Compound, Space group, System, Functional, Remark, Result, lab value
rock-salt germanium selenide, -, 1 GPa, r2SCAN, -, lattice parameter a 5.587 Å; ρ 5.775 g/cm3; nearest-neighbor distance averaged over all atoms 2.793 Å; d_min(Se–first shell) 2.793 Å; maximum distance from Se to its first-shell neighbors 2.793 Å; relative volume variation -1.591 %, "GeSe (high-temperature cubic B1, Fm-3m) at ambient pressure: a = 5.73 Å; GeSe (orthorhombic, Pnma) at ambient pressure: density = 5.6 g/cm³ (298 K)"
NbSSe, P3m1, -, LDA, -, formation energy per atom -1.16 eV atom⁻¹, -
Al₃PAs₂, Imm2, -, PBEsol, -, calculated direct band gap 1.460 eV, -
InAgO, P4/mmm, -, PBEsol, without LO-TO splitting, maximum zone-center phonon frequency (no LO-TO splitting) 364 cm⁻¹, -
Sc₂In₃AlN₆, Pm, -, r2SCAN, -, "lattice parameter a 5.520 Å; lattice parameter b 3.208 Å; length of lattice vector c 7.846 Å; ρ 6.518 g/cm3; nearest-neighbor distance averaged over all atoms 2.216 Å; ∠(a, c) of the conventional cell 90.28 °", -
K₄ZnP₂, R3̄m, "(0001) biaxial strain, ε = -0.5%", PBE, -, calculated direct band gap 1.053 eV, -
PbGe, F4̄3m, -, optB86b-vdW, without LO-TO splitting, maximum zone-center phonon frequency (no LO-TO splitting) 176 cm⁻¹, -
rock-salt silver chloride, -, 4 GPa, PBE, -, hole eff. mass (directional harmonic avg.) 0.641 m0, -